Task: estimate the PET-OMat-S (machine-learned potential) result for V6RuCo in Pm-3 (+0.5% uniaxial strain along [001]).
Answer: E_strain 0.312 meV atom⁻¹ and applied uniaxial stress (σ > 0 for tension) 1.533 GPa